DFT results

compound; case; functional; remark; minimum O-Zn distance between adsorbate O and surface Zn [Å]; minimum C-O distance between adsorbate C and surface O [Å]; H-bond distance (shortest), adsorbate O-H donor, H···O acceptor [Å]; largest Δd(C-O) on adsorption [Å]; largest Δd(O-H) on adsorption [Å]; largest Δd(C-H) on adsorption [Å]
HCOOH on the clean wurtzite ZnO(10-10) surface; adsorbed without dissociation, 0.75/nm²; r²SCAN+rVV10; at best metastable, as a reacted form is lower in r2SCAN+rVV10; 1.97; 1.47; 2.18; 0.120; 0.010; 0.005